Calculated properties

formula  symmetry  method  result
Pd5AlGe  P4/mmm, tetragonal  r²SCAN  unscreened Drude plasma frequency ħω_p 5.26 eV; minimum unscreened plasma energy over polarizations 4.99 eV; plasmonic FOM (−Re ε/Im ε) at 633 nm 0.24; opaque-surface solar absorptance α_sol 38 %; light transmittance τv of a 10 nm layer 18 %; spectral width of the hyperbolic regime 0.00 eV
HfCoPdGa  F-43m, cubic  r²SCAN  unscreened Drude plasma frequency ħω_p 3.58 eV; lowest plasmon energy ħω_pl 14.48 eV; opaque-surface solar absorptance α_sol 50 %; light transmittance τv of a 10 nm layer 27 %; ⟨ε2^inter⟩ (800–2500 nm) 24